HSE06 hybrid DFT gives Pd$_{2}$ScLa in P4/mmm (remark: doubtful: it includes the strain energy of another functional's geometry) a ΔE$_{f}$ of -0.93 eV/atom.